DFT results

With hybrid DFT (HSE06), we obtain for near-interfacial V_N (F added) in Si3N4/Si(001) (distance from interface 1 into the amorphous Si3N4: 3.7 Å) (remark: one site in one model; not checked against measurements) a passivation reaction energy referenced to molecular F2 (E_F at Si mid-gap, negative = exothermic) of -4.34 eV and an energy change on passivation by HF, giving off 1/2 H2, with the Fermi level at the centre of the silicon band gap (negative if energy is released) of -1.44 eV.

Calculations on a near-interface Si dangling bond (back bonds to two Si, one O) with F added, Hf0.5Zr0.5O2/SiO2 on Si(001) (0.5 Å deep in Si, interface 4, bottom Si(001)/SiO2 interface) with DFT (r2SCAN) (remark: one site in one model; the site was built around H, so may be tight; a lower structure may be missing; not checked against measurements) yield a passivation reaction energy referenced to molecular F2 (E_F at Si mid-gap, negative = exothermic) of -5.50 eV and an energy change on passivation by HF, giving off 1/2 H2, with the Fermi level at the centre of the silicon band gap (negative if energy is released) of -2.68 eV.

Calculations on substitutional W on an Ga site with added F near the amorphous HfO2/amorphous InGaZnO4 interface (distance from interface 1 into the amorphous InGaZnO4: 2.8 Å) with hybrid DFT (HSE06) (remark: one site in one model; a lower state of another sort isn't counted; its depth differs with its charge; not checked against measurements) yield an E_reaction (passivation, F2 reservoir) at E_F = E_midgap of amorphous InGaZnO4, negative for exothermic of -1.94 eV and a ΔE_pass for HF → passivated defect + 1/2 H2, E_F at midgap of a-InGaZnO4 (negative = exothermic) of 0.97 eV.

Calculations on F-decorated O vacancy near the interface of amorphous Al2O3 on amorphous SiO2 (distance from interface 1 into the amorphous SiO2: 0.5 Å) with hybrid DFT (HSE06) (remark: one site in one model; includes a wider rearrangement of the stack; not checked against measurements) yield an E_reaction (passivation, F2 reservoir) at E_F = E_midgap of amorphous Al2O3, negative for exothermic of -5.16 eV and a ΔE_pass for HF → passivated defect + 1/2 H2, E_F at midgap of a-Al2O3 (negative = exothermic) of -2.26 eV.

With hybrid DFT (HSE06), we obtain for a V_O–F pair near the HfO2/GaN(0001) heterointerface (0.8 Å inside the a-HfO2 layer, measured from interface 1 with the Ga-face (0001) of GaN) (remark: one site in one model; includes a wider rearrangement of the stack; a lower structure may be missing; not checked against measurements) a final-minus-initial energy of the passivation reaction, exchanging atoms with molecular F2, at E_F = E_v + E_g/2 of GaN of -5.26 eV and a passivation energy ΔE_pass with HF as precursor and 1/2 H2 as by-product (negative = exothermic), E_F at midgap of GaN of -2.35 eV.

With DFT (r2SCAN), we obtain for a (V_O + 2F) defect near the interface of orthorhombic Hf0.5Zr0.5O2(100) on an amorphous SiO2 layer (distance from interface 1 into the amorphous SiO2: 5.7 Å) (remark: one site in one model; includes a wider rearrangement of the stack; not checked against measurements) a passivation energy referenced to molecular F2, negative when exothermic, with E_F at mid-gap of orthorhombic Hf0.5Zr0.5O2 of -9.70 eV and a passivation reaction energy (negative if exothermic) from 2 HF, releasing H2 (Fermi level at mid-gap of orthorhombic Hf0.5Zr0.5O2) of -4.07 eV.